Simulation summary

## Pm2O3 [Ia-3]
r2SCAN meta-GGA results
ΔE(VB1–VB2): 0.00 eV

## Co₂Rh₉Zn [P4/mmm, tetragonal]
r2SCAN meta-GGA results
mean atomic volume: 13 A^3/atom

## TaNbAu₂ [Pmma, orthorhombic]
r2SCAN meta-GGA results
heat of formation: -0.1 eV/atom

## Sc2PaIO8 [Cmmm]
r2SCAN meta-GGA results
density-of-states mass of conduction electrons: 1.2 m_0
NC (300 K): 3.3e+19 cm⁻³
energy offset of the second conduction band from the first: 0.24 eV
effective mass of holes: 0.97 m_0
valence-band density-of-states effective mass: 4.7 m_0
valence band effective density of states Nv at 300 K: 2.6e+20 cm⁻³